{"compound": "Nb₃B₂ (100) on a Ta₃B₂ (100) substrate", "method": "r2SCAN+rVV10", "ideal work of separation (W_sep) [J/m²]": 8.16, "shortest nearest-neighbor distance across the interface [angstrom]": 1.88, "contact potential difference Φ(Nb₃B₂) − Φ(Ta₃B₂) [eV]": 0.923}
{"compound": "Im-3m Li(110) on I4/mmm Pt2Si(101)", "method": "r2SCAN+rVV10", "ideal work of separation (W_sep) [J/m²]": 2.57, "shortest nearest-neighbor distance across the interface [angstrom]": 2.47, "contact potential difference Φ(Li) − Φ(Pt₂Si) [eV]": -1.84}
{"compound": "Fm-3m NaI(100) on I-42d CuGaS2(110), fit 2", "method": "r2SCAN+rVV10", "ideal work of separation (W_sep) [J/m²]": 0.251, "shortest nearest-neighbor distance across the interface [angstrom]": 2.78, "interface dipole potential step ΔV [eV]": -1.00}
{"compound": "TlAlF₄ (001) on a CaO (100) substrate", "method": "r2SCAN+rVV10", "ideal work of separation (W_sep) [J/m²]": 0.259, "shortest nearest-neighbor distance across the interface [angstrom]": 3.18, "interface dipole potential step ΔV [eV]": 0.140}
{"compound": "I4/mcm Co2B(101) on P6222 NbGe2(10-10)", "method": "r2SCAN+rVV10", "ideal work of separation (W_sep) [J/m²]": 3.97, "shortest nearest-neighbor distance across the interface [angstrom]": 2.29, "contact potential difference Φ(Co₂B) − Φ(NbGe₂) [eV]": 0.665}
{"compound": "KTbS₂ (10-14) on a MgCl₂ (0001) substrate", "method": "r2SCAN+rVV10", "ideal work of separation (W_sep) [J/m²]": 0.199, "shortest nearest-neighbor distance across the interface [angstrom]": 3.27, "interface dipole potential step ΔV [eV]": 0.243}
{"compound": "CuSe₂ (010) on a CaTi₂O₄ (001) substrate", "method": "r2SCAN+rVV10", "ideal work of separation (W_sep) [J/m²]": 1.76, "shortest nearest-neighbor distance across the interface [angstrom]": 2.83, "contact potential difference Φ(CuSe₂) − Φ(CaTi₂O₄) [eV]": 2.46}
{"compound": "rhombohedral BaTiO₃ (11-20) on a TiS₃ (001) substrate", "method": "r2SCAN+rVV10", "ideal work of separation (W_sep) [J/m²]": 0.328, "shortest nearest-neighbor distance across the interface [angstrom]": 2.79, "interface dipole potential step ΔV [eV]": 0.00242}
{"compound": "Bi₂MgO₆ (110) on a NaCl (110) substrate", "method": "r2SCAN+rVV10", "ideal work of separation (W_sep) [J/m²]": 0.682, "shortest nearest-neighbor distance across the interface [angstrom]": 2.36, "interface dipole potential step ΔV [eV]": 1.41}
{"compound": "MgF₂ (100) on a La₂SiO₅ (010) substrate", "method": "r2SCAN+rVV10", "ideal work of separation (W_sep) [J/m²]": 0.680, "shortest nearest-neighbor distance across the interface [angstrom]": 1.93, "interface dipole potential step ΔV [eV]": 0.924}
{"compound": "Ag (111) on an InNbO₄ (010) substrate", "method": "r2SCAN+rVV10", "remark": "this method failed a lab check: work of separation", "ideal work of separation (W_sep) [J/m²]": 1.02}
{"compound": "LiGaO₂ (010) with an Au (001) overlayer", "method": "r2SCAN+rVV10", "remark": "this method failed a lab check: a work of adhesion's change between two substrates", "separation work [J/m²]": 0.930, "work of adhesion W_ad (at most 2γ_metal) [J/m²]": 0.930, "equilibrium contact angle [degrees]": 109}